According to r²SCAN, the (510) surface of Bi₈Ge₃O₁₈ [P1] has a surface energy of 0.61 J/m2.